Computed values

Crystal; Symmetry; Case; Theory; Remark; Result
GaAl₄N₅; Immm, #71; (001) surface plane, thickness t = 7.2 Å; hybrid DFT (HSE06); -; ionization energy 5.15 eV
ZrNi₅B₂; Immm, #71; (100) surface plane, thickness t = 5.1 Å; DFT-LDA; -; density of states within about 0.2 eV of the Fermi level 0.644 states/eV per atom
TlAsSe₃; P2₁, #4; (100) surface plane, thickness t = 14.3 Å; DFT (r2SCAN); -; electron affinity 3.78 eV
Sr4Mg3Ag; -; (110) film, about 11 Å thick (on the ordered crystal's own axes), with Eu for the outermost Sr; hybrid DFT (HSE06); -; net magnetic moment 0.97 μB/atom
CeNi2Al3; P6/mmm; K substituting for Ce, 1 in 6; optB88-vdW; doubtful: it includes the strain energy of another functional's geometry; substitution energy 3.16 eV
CsPtF₆; R3̄m, #166; (112̄0) surface plane, thickness t = 4.0 Å; hybrid DFT (HSE06); -; density of states within about 0.2 eV of the Fermi level 0.623 states/eV per atom
MnBiS₂Br; C2/m, #12; (100) surface plane, thickness t = 6.2 Å; DFT (PBEsol); not the ground state; net magnetic moment 0.93 μB/atom
Ti₂Pd₂Sn; R3̄m, #166; (0001) surface plane, thickness t = 9.5 Å; DFT (PBEsol); -; surface energy 1.78 J/m2
MgV2HfO6; R3; neutral V vacancy (site 1 of 2), 40-atom cell, from the pure elements; r2SCAN-L; doubtful: it includes the strain energy of another functional's geometry; formation energy 2.29 eV
PtAu3; P-6m2; -; DFT (PBEsol); -; volume 16.5 Å³/atom
Cs₂UI₆; Fm3̄m, #225; -; PET-OMat-S (machine-learned potential); -; "shear modulus (Hill average) 4.29 GPa; Young's modulus (Hill average) 10.71 GPa; elastic constant C11 11.62 GPa; elastic constant C12 4.81 GPa; elastic constant C44 5.01 GPa; highest zone-centre vibration of the computed cell 142.3 cm⁻¹"
TiSiO₄; P4̄2₁m, #113; (100) surface plane, thickness t = 10.9 Å; r2SCAN+D3(BJ)-ATM; -; ionization energy 7.98 eV
K₂PdF₃Cl; Amm2, #38; -; DFT (r2SCAN); -; "lattice constant a 3.589 Å; lattice constant b 9.654 Å; lattice constant c 7.981 Å"
BaAu₈Cu₄; C2/m, #12; -; hybrid DFT (HSE06); doubtful; density of states within about 0.4 eV of the Fermi level 0.197 states/eV per atom
Tl2Pb2Se3; P-1; Cd substituting for Tl, 1 in 8; hybrid DFT (HSE06); -; "calculated widest gap near the Fermi level 0.728 eV; calculated gap between filled and empty levels 0.000 eV"
HfNiAl; P6̄2m, #189; substitutional iron on the nickel site (6-fold site), 1 in every 9 substituted; hybrid DFT (HSE06); -; density of states within about 0.4 eV of the Fermi level 0.328 states/eV per atom
YAuIn; P6̄2m, #189; -; hybrid DFT (HSE06); -; calculated band gap 0.00 eV
Ir₄NiCuGa₂; P4/mmm, #123; neutral copper vacancy, 32 atoms/cell; DFT (PBEsol); -; "density of states within about 0.4 eV of the Fermi level 0.913 states/eV per atom; spin polarisation near the Fermi level -3.43 %; net spin moment of the cell 4.688 μB; largest spin moment on one atom 0.597 μB"
Fe3Ir8; C2/m; (100) surface, 8.1 Å film; hybrid DFT (HSE06); doubtful; work function 4.94 eV
CaScCu2Ge2; P-3m1; (11-20) surface, 4.2 Å film; HSE03; -; work function 3.71 eV
PdGaO₂; P6₃/mmc, #194; substitutional silicon on the gallium site, 12.5% Si doping; SCAN; -; density of states within about 0.4 eV of the Fermi level 0.193 states/eV per atom
CsCdInP2; C2/m; (100) surface, 13.7 Å film; rev-vdW-DF2; -; calculated smallest direct gap 0.628 eV
ZrTi₃N; Pm3̄m, #221; neutral titanium vacancy, relative to the pure elements, supercell of 40 atoms; SevenNet-l3i5 (machine-learned potential); -; formation energy 2.24 eV
TiAl3-type Pd₃In; I4/mmm, #139; substitutional silicon on the palladium site (site 2 of 2), 1 in every 24 substituted; DFT (PBEsol); -; density of states within about 0.4 eV of the Fermi level 0.458 states/eV per atom